Calculated properties

Compound	Space group	System	Theory	Remark	Result
Ba2LaTaO6	R-3	-	r²SCAN+rVV10	-	calculated smallest direct gap 4.312 eV
LaHI2	P6_3/mmc	-	r²SCAN+D3(BJ)	-	volume 30.0 Å³ per atom
AlZnTa2	Amm2	biaxially strained by +2% in the (001) plane	DFT-PBEsol	-	calculated band gap 0.00 eV
B2PN	P-4m2	-	GLLB-SC	-	electron effective mass 0.31 electron masses
ordered In0.25Ga0.25Al0.5P0.5Sb0.5	P2	biaxially strained by +2.4% in the (001) plane	DFT-PBEsol	without LO-TO splitting	highest zone-center phonon 363 cm⁻¹
PdMoNbZr	F-43m	-	MACE-MPA-0 (machine-learned potential)	-	longitudinal speed of sound in a polycrystal 5.036 km/s; transverse speed of sound in a polycrystal 2.095 km/s; elastic Debye temperature 271.5 K
ordered In0.75Al0.25P0.75Sb0.25	Cm	lattice fixed to that of Ga3AlP3Sb	DFT-PBEsol	without LO-TO splitting	highest zone-center phonon 502 cm⁻¹
InSrS2Cl	C2/m	-	WC	-	calculated band gap 1.68 eV
Ga2MgGeN4	Pm	-	DFT (LDA)	doubtful: it includes the strain energy of another functional's geometry	formation energy -0.73 eV per atom
ZnZr3	Pmmm	-	r²SCAN-L	-	volume 20.7 Å³ per atom
ordered BaMgSe0.5S1.5	Pmm2	+2% [001] uniaxial strain, lateral dimensions fixed	DFT-PBEsol	-	energy relative to the unstrained cell 2.925 meV/atom; uniaxial stress, positive in tension 1.789 GPa
Rb3TeF	Pm-3m	-	DFT-r2SCAN	-	static dielectric constant 8.7